Calculated properties

Measurements on ZrO2 (phase not stated) find a band gap of 5.8 eV (gate oxide). zirconium oxide (space group P21/m) was studied in HSE06 hybrid DFT, where its calculated energy gap equals 5.89 eV.